Simulation summary

With r²SCAN, we obtain for hexagonal Ge<sub>3</sub>Sb<sub>2</sub>O<sub>9</sub> (space group P6<sub>3</sub>/m) an electronic permittivity behind the polarons of 3.45, a static permittivity behind the polarons of 7.8 and a mean energy of the longitudinal polar phonons of 62 meV.